First-principles data

DFT (PBEsol) predicts that ordered Rb₀.₇₅K₀.₂₅InAsH (R3m, no. 160) has a CBM effective mass of 0.08 m_0.
DFT (PBEsol) gives Sr6AsP2At3 (C2/m) (+2% uniaxial strain along [100], other dimensions held) (remark: doubtful) a CBM effective mass of 0.17 m_0.